DFT results

When a (100) film of Pt4Ni5 (slab thickness ca. 8 Å, Miller indices {110} in the underlying cubic lattice, Co substitution at the outermost Ni positions) is calculated with r²SCAN, the work function is 4.79 eV.
We ran rev-vdW-DF2 on the (100) LaIrRhAs2 surface (space group P4/nmm) (8.6 Å thin film) (remark: doubtful: it includes the strain energy of another functional's geometry) and found that its surface energy is 1.22 J/m2.
When stannite-type Cu2HgSnS4 is calculated with MACE-MPA-0 (machine-learned potential), the volume is 22.0 Å³/atom.
We ran r²SCAN on CaBiO2I (space group Cmcm) and found that its volume is 21.7 Å³/atom.
When the (100) SrRhGe3 surface (space group I4mm) (6.6 Å thin film) is calculated with MGGAC, the work function is 3.82 eV.
When Co3Ni3Cu (space group P63/m) is calculated with MACE-MPA-0 (machine-learned potential), the shear modulus (Hill average) is 86.00 GPa, the Young's modulus (Hill average) is 223.9 GPa, the elastic constant C11 is 317.8 GPa, the elastic constant C12 is 147.9 GPa, the elastic constant C13 is 101.5 GPa and the elastic constant C33 is 356.7 GPa.
We ran GGA-PBEsol on NaLiWO4 (space group R3) (remark: doubtful: the cell isn't fully relaxed) and found that its volume is 15.8 Å³/atom.
We ran HSE06 on a neutral Ag-site vacancy in Ba4Ag2Ga (space group R-3m) (periodic cell with 28 atoms) and found that its density of states within about 0.4 eV of the Fermi level is 0.678 states/eV per atom.
We ran HISS on PdNi2Sn (space group P4/mmm) (remark: doubtful: the average over energy may be far from the value at the Fermi level itself, and can even change the other way) and found that its density of states within about 0.4 eV of the Fermi level is 0.383 states/eV per atom.
When KNaNb2S6 (space group Cm) is calculated with GGA-PBEsol, the bulk modulus is 35 GPa.
When ZrSnSe2S2 (space group P-4) is calculated with PBE0@PBE, the calculated widest gap near the Fermi level is 2.742 eV and the calculated gap between filled and empty levels is 2.742 eV.
We ran GGA-PBEsol on the (010) RbTlCdSe2 surface (space group C2/m) (4.4 Å thin film) and found that its electron affinity is 1.98 eV.
We ran r²SCAN+SOC on Cu7BiO12 (space group Im-3) and found that its density of states within about 0.4 eV of the Fermi level is 0.376 states/eV per atom.
When Sc substituting for Y in perovskite YTiO3 (space group Pnma) (1 in 8) is calculated with GGA-PBEsol, the density of states within about 0.4 eV of the Fermi level is 0.397 states/eV per atom, the spin polarisation near the Fermi level is 60.03 %, the net spin moment of the cell is 7.962 μB and the largest spin moment on one atom is 0.674 μB.
We ran r²SCAN on the (100) surface of Rb4KF5 (space group I4/m) (8.8 Å film) and found that its surface energy is 0.29 J/m2.
When BiF3 (space group Cmcm) is calculated with LDA, the calculated smallest direct gap is 4.824 eV.